Simulation summary

BaSe8Ti4 in R-3m, no. 166 by r2SCAN+rVV10 => plasma frequency 1.73 eV, rms Fermi velocity 2.28 ×10⁵ m/s, resistivity times mean free path 41.3 ×10⁻¹⁶ Ω m², lowest plasma frequency 0.36 eV, highest plasma frequency 2.11 eV, resistivity times mean free path along best axis 28.1 ×10⁻¹⁶ Ω m²
Mo4V4W3 in C2/m, no. 12 by r²SCAN => plasma frequency 5.74 eV, rms Fermi velocity 6.18 ×10⁵ m/s, resistivity times mean free path 10.0 ×10⁻¹⁶ Ω m², lowest plasma frequency 4.87 eV, highest plasma frequency 6.88 eV, resistivity times mean free path along best axis 7.30 ×10⁻¹⁶ Ω m²
PSiW2 in P4mm, no. 99 by r²SCAN => plasma frequency 5.09 eV, rms Fermi velocity 7.14 ×10⁵ m/s, resistivity times mean free path 13.9 ×10⁻¹⁶ Ω m², lowest plasma frequency 4.99 eV, highest plasma frequency 5.30 eV, resistivity times mean free path along best axis 13.5 ×10⁻¹⁶ Ω m²
Ag3Zn2In in Pmmn by r²SCAN => plasma frequency 7.48 eV, rms Fermi velocity 12.3 ×10⁵ m/s, resistivity times mean free path 11.4 ×10⁻¹⁶ Ω m², lowest plasma frequency 6.95 eV, highest plasma frequency 8.26 eV, resistivity times mean free path along best axis 9.65 ×10⁻¹⁶ Ω m²
Al14V in P42/mnm, no. 136 by r²SCAN => plasma frequency 4.36 eV, rms Fermi velocity 5.33 ×10⁵ m/s, resistivity times mean free path 15.2 ×10⁻¹⁶ Ω m², lowest plasma frequency 3.94 eV, highest plasma frequency 5.11 eV, resistivity times mean free path along best axis 11.0 ×10⁻¹⁶ Ω m²
MgPd4ScSn2 in R-3m, no. 166 by r²SCAN => plasma frequency 5.42 eV, rms Fermi velocity 6.89 ×10⁵ m/s, resistivity times mean free path 11.9 ×10⁻¹⁶ Ω m², lowest plasma frequency 5.27 eV, highest plasma frequency 5.50 eV, resistivity times mean free path along best axis 11.4 ×10⁻¹⁶ Ω m²
Al2GaMg8 in Immm, no. 71 by r²SCAN => plasma frequency 5.41 eV, rms Fermi velocity 8.55 ×10⁵ m/s, resistivity times mean free path 15.1 ×10⁻¹⁶ Ω m², lowest plasma frequency 5.27 eV, highest plasma frequency 5.58 eV, resistivity times mean free path along best axis 14.6 ×10⁻¹⁶ Ω m²
Ni2Sc3Sn4 in C2/m, no. 12 by r²SCAN => plasma frequency 2.88 eV, rms Fermi velocity 3.53 ×10⁵ m/s, resistivity times mean free path 22.7 ×10⁻¹⁶ Ω m², lowest plasma frequency 1.83 eV, highest plasma frequency 3.50 eV, resistivity times mean free path along best axis 15.9 ×10⁻¹⁶ Ω m²